Mg2Ga2S2Se3, sheet; HSE06; ionization potential (IP): 5.4 eV